{"compound": "Mg3Y3PdGa2", "space_group": "P31m", "system": "La substitutional on Y, substitution level 1/9", "method": "LDA", "remark": "doubtful: it includes the strain energy of another functional's geometry", "ΔE_sub [eV]": 0.4}
{"compound": "Pb6SSe3Te2", "space_group": "P4mm", "system": "neutral Te on the Se site (site 1 of 3), 24 atoms/cell", "method": "DD-RSH-CAM+SOC", "calculated gap between the highest occupied and lowest unoccupied levels [eV]": 0.105}
{"compound": "Sc2PdCu2 (101)", "space_group": "I4/mmm", "system": "9.6 Å thick", "method": "v2-sregTM", "calculated band gap [eV]": 0.0}
{"compound": "AuInBi (11-20)", "space_group": "P6_3mc", "system": "6.7 Å thick", "method": "PBEsol", "WF [eV]": 4.4}
{"compound": "Hf2Rh2Au (101)", "space_group": "P4/mbm", "system": "10.3 Å thick", "method": "optB86b-vdW", "WF [eV]": 4.0}
{"compound": "RbLi2InCl6", "space_group": "R-3", "method": "r2SCAN+rVV10", "effective mass of electrons [m_e]": 0.83}
{"compound": "HfTiS4", "space_group": "C2/m", "system": "ultrathin sheet, layer count 4", "method": "HISS", "calculated minimum direct energy gap [eV]": 1.561}
{"compound": "NiAu2Sn4", "space_group": "C2/m", "method": "r2SCAN+rVV10", "mean atomic volume [A^3/atom]": 21}
{"compound": "BSi2As", "space_group": "I-42d", "method": "HSE06", "calculated band gap [eV]": 0.7}
{"compound": "Be2SiGePSbAs2", "space_group": "P1", "method": "MACE-MPA-0 (machine-learned potential)", "mean atomic volume [A^3/atom]": 20}
{"compound": "ScRh4In3", "space_group": "C2/m", "method": "r2SCAN", "calculated band gap [eV]": 0.0}
{"compound": "NbW3Mo6", "space_group": "P21/m", "system": "(010) surface, 8.9 Å film", "method": "PBEsol", "WF [eV]": 4.7}
{"compound": "CaHfIr", "space_group": "P4/nmm", "system": "(100) surface, 6.7 Å film", "method": "HSE06", "calculated band gap [eV]": 0.0}
{"compound": "FeCo3PtNi3", "space_group": "R-3m", "system": "Al substitutional on Fe, substitution level 1/4", "method": "HSE06", "density of states N(E) averaged over approximately EF ± 0.4 eV [states/eV per atom]": 0.280, "spin polarisation in the vicinity of the Fermi level [%]": -33.11, "net spin magnetisation per cell [Bohr magnetons]": 44.3, "highest spin moment of any atom [Bohr magnetons]": 3.376}
{"compound": "ZrS (zirconium monosulfide)", "space_group": "P4/nmm", "system": "Fe substitutional on Zr, substitution level 1/16", "method": "r2SCAN", "remark": "doubtful", "net spin magnetisation per cell [Bohr magnetons]": 2.495}
{"compound": "FrNaH2", "space_group": "P4/nmm", "system": "neutral H-site vacancy (4-fold site), 32-atom supercell, elemental reference states", "method": "HSE06", "remark": "doubtful: it includes the strain energy of another functional's geometry", "defect formation energy [eV]": 1.0}